Formula & Space group & Case & Method & Distance between the cobalt and nitrogen atoms in the most energetically favorable arrangement found [Å] \\
\hline
Al & Fm-3m, cubic & Co-N pair (Co on Al's site and interstitial N), 108-site supercell & r²SCAN & 4.30 \\